DFT results

According to optB88-vdW//rev-vdW-DF2, the reaction CH2CHCHCHO* → CH2CHCHCO* + H* on Rh(111) (remark: the same calculation in rev-vdW-DF2 missed its lab check) has an ETS − EIS, with the adsorbed reactant as initial state of 0.39 eV.